Task: estimate the GFN1-xTB (tight binding) result for PtTiNb2S8 (space group P3m1) ((0001) in-plane biaxial strain of +2.4%, no out-of-plane cell relaxation) (remark: doubtful: it relaxed to a cell whose proportions differ from the given one's by over 8%).
Answer: DOS within ~0.4 eV of EF 1.085 states/eV per atom, energy relative to the unstrained structure 6.794 meV/atom and average in-plane stress (tensile positive) 2.560 GPa